Computed values

orthorhombic Zn2SeTe in Pmn2_1 | Stillinger-Weber (force field) (remark: without LO-TO splitting) | highest zone-center phonon frequency 321 cm⁻¹
trigonal Mg2Ga2Se3Te2 in P-3m1 | rev-vdW-DF2 | elastic constant C13 13.09 GPa | elastic constant C33 51.81 GPa | elastic constant C44 14.26 GPa | Poisson's ratio (Hill average) 0.255
Pd2NiSi6 in P-3m1 | DFT (r2SCAN) | formation energy -0.19 eV per atom
orthorhombic NbVMo2 in Imm2 | DFT-PBEsol | bulk modulus 233 GPa
orthorhombic Sc4AsSe3 in Cmmm | vdW-DF2 | bulk modulus 70 GPa
trigonal GaAlSeS in P3m1, -3% biaxial strain in the (0001) plane | r²SCAN+D3(BJ) | strain normal to the (0001) plane 1.842 %
rhombohedral Zn6MgS6Se in R3m | DFT-PBEsol | lowest optical phonon at the zone centre (negative if imaginary) 29.10 cm⁻¹
orthorhombic HfTi2IrAu2Al3 in Amm2 | DFT-PBEsol | density of states within about 0.2 eV of the Fermi level 0.643 states/eV per atom | shear modulus (Hill average) 63.55 GPa | Young's modulus (Hill average) 167.7 GPa | Poisson's ratio (Hill average) 0.320 | longitudinal speed of sound in a polycrystal 4.795 km/s | transverse speed of sound in a polycrystal 2.470 km/s